DFT results

Crystal & Space group & Method & Result \\
\hline
monoclinic S$_{6}$TiZr$_{2}$ & C2/m, No. 12 & r2SCAN+rVV10 & average vibrational frequency of the zirconium atoms 154 cm-1; average vibrational frequency of the titanium atoms 182 cm-1; average vibrational frequency of the sulfur atoms 251 cm-1 \\
hydrohalite (NaCl·2H$_{2}$O) & - & r2SCAN+rVV10 & average vibrational frequency of the sodium atoms 186 cm-1; average vibrational frequency of the oxygen atoms 359 cm-1; average vibrational frequency of the hydrogen atoms 1651 cm-1; average vibrational frequency of the chlorine atoms 130 cm-1 \\
wolframite-type indium tantalate & - & r2SCAN & average vibrational frequency of the indium atoms 174 cm-1; average vibrational frequency of the tantalum atoms 181 cm-1; average vibrational frequency of the oxygen atoms 460 cm-1 \\
Ag2CdGeTeSe3 & Cm & r2SCAN+rVV10 & DOS-weighted average phonon frequency ω$_{av}$ 122 cm-1; Debye temperature θ$_{D}$ from the average phonon frequency 235 K; widest phononic band gap 46 cm-1; ZPE 22.8 meV per atom; specific heat c$_{v}$ at 298 K 0.251 J/(g K) \\
monoclinic Ag$_{2}$HgSSnTe$_{3}$ & Cm, No. 8 & r2SCAN+rVV10 & average vibrational frequency of the silver atoms 76 cm-1; average vibrational frequency of the mercury atoms 55 cm-1; average vibrational frequency of the tin atoms 129 cm-1; average vibrational frequency of the tellurium atoms 106 cm-1; average vibrational frequency of the sulfur atoms 233 cm-1 \\
Ca2MnAlSe5 & Cmc21 & r2SCAN & average vibrational frequency of the calcium atoms 151 cm-1; average vibrational frequency of the manganese atoms 160 cm-1; average vibrational frequency of the aluminum atoms 307 cm-1; average vibrational frequency of the selenium atoms 127 cm-1 \\
trigonal Mn$_{2}$O$_{9}$Sr$_{3}$Ti & P-3m1, No. 164 & r2SCAN+U & average vibrational frequency of the strontium atoms 141 cm-1; average vibrational frequency of the manganese atoms 331 cm-1; average vibrational frequency of the titanium atoms 308 cm-1; average vibrational frequency of the oxygen atoms 406 cm-1 \\
monoclinic F$_{16}$Sn$_{6}$Ti & C2/c, No. 15 & r2SCAN+rVV10 & average vibrational frequency of the titanium atoms 357 cm-1; average vibrational frequency of the tin atoms 116 cm-1; average vibrational frequency of the fluorine atoms 251 cm-1 \\
monoclinic F$_{13}$Hf$_{2}$K$_{5}$ & C2/m, No. 12 & r2SCAN & average vibrational frequency of the potassium atoms 142 cm-1; average vibrational frequency of the hafnium atoms 167 cm-1; average vibrational frequency of the fluorine atoms 283 cm-1 \\
SnSbF5 & Cc & r2SCAN & average vibrational frequency of the tin atoms 119 cm-1; average vibrational frequency of the antimony atoms 154 cm-1; average vibrational frequency of the fluorine atoms 242 cm-1 \\
trigonal Al$_{3}$Ca$_{3}$O$_{14}$SbSi$_{2}$ & P321, No. 150 & r2SCAN & average vibrational frequency of the calcium atoms 191 cm-1; average vibrational frequency of the aluminum atoms 464 cm-1; average vibrational frequency of the antimony atoms 249 cm-1; average vibrational frequency of the silicon atoms 595 cm-1; average vibrational frequency of the oxygen atoms 492 cm-1 \\
ferroelectric strontium bismuth niobate & - & r2SCAN & average vibrational frequency of the strontium atoms 144 cm-1; average vibrational frequency of the bismuth atoms 98 cm-1; average vibrational frequency of the niobium atoms 254 cm-1; average vibrational frequency of the oxygen atoms 395 cm-1 \\
monoclinic AgO$_{6}$ScSi$_{2}$ & C2/c, No. 15 & r2SCAN & average vibrational frequency of the silver atoms 87 cm-1; average vibrational frequency of the scandium atoms 289 cm-1; average vibrational frequency of the silicon atoms 578 cm-1; average vibrational frequency of the oxygen atoms 496 cm-1 \\
monoclinic BaLaN$_{3}$Zr & P2$_{1}$/m, No. 11 & r2SCAN & average vibrational frequency of the barium atoms 99 cm-1; average vibrational frequency of the lanthanum atoms 128 cm-1; average vibrational frequency of the zirconium atoms 214 cm-1; average vibrational frequency of the nitrogen atoms 374 cm-1 \\
tetragonal MgRh$_{4}$TiZn$_{2}$ & P4/mmm, No. 123 & r2SCAN & average vibrational frequency of the magnesium atoms 300 cm-1; average vibrational frequency of the titanium atoms 207 cm-1; average vibrational frequency of the rhodium atoms 155 cm-1; average vibrational frequency of the zinc atoms 180 cm-1 \\
hexagonal MoSe$_{4}$W & P-6m2, No. 187 & r2SCAN+rVV10 & average vibrational frequency of the tungsten atoms 168 cm-1; average vibrational frequency of the molybdenum atoms 234 cm-1; average vibrational frequency of the selenium atoms 196 cm-1 \\